First-principles data

| crystal | space group | case | functional | remark | result |
|---|---|---|---|---|---|
| diplatinum silicide | I4/mmm | free-standing wire, 1.09 nm across and running along [100],, wire stoichiometry Pt16Si8, 24 atoms in the 1D unit cell | RPBE on rescaled r2SCAN geometries | not checked against measurements | excess energy with respect to bulk at 0 K 0.471 eV/atom; (E − E_bulk)/A at 0 K (A the nominal surface area) 1.30 J/m² |
| Nb3Al | Pm-3n | free-standing 1.01 nm thick (110) film, 11 atomic layers, both faces Nb-terminated and cut 0.92 Å above the next Al layer | PBEsol on rescaled r2SCAN geometries | not checked against measurements | E − E_bulk per atom (0 K, μ of excess atoms set to that of metallic Al) 0.453 eV/atom; surface energy per nominal area at 0 K (excess atoms referenced to Al metal) 2.12 J/m² |